m-Hf0.5Zr0.5O2 (001) slab in vacuum (P21/c, 6 cation layers), Hf and Zr on alternating planes, 2×1 lateral cell, bare faces, 2 Dy_Hf + 1 V_O in each 53 Å² cell, dopants in the first subsurface cation plane of the face that had the lower vacuum level prior to doping by r2SCAN on r2SCAN+rVV10 geometries (remark: the same calculation in r2SCAN+rVV10 missed its lab check) => E(Dy at site) − E(Dy at mid-film), negative if favorable -0.062 eV per Dy
a free-standing (100) film of 6 cation layers cut from polar orthorhombic (Pca21) HfO2, polar axis c, 1×2 cell, bare, doped with 2 Dy for Hf and 1 O vacancy per 51 Å² cell, dopants in the second cation layer by PBEsol on r2SCAN+rVV10 geometries (remark: the same calculation in r2SCAN+rVV10 missed its lab check; the doped film is only metastable with the dopants in the middle; includes a rearrangement of a face with the dopants in the middle) => E(Dy at site) − E(Dy at mid-film), negative if favorable -0.242 eV per Dy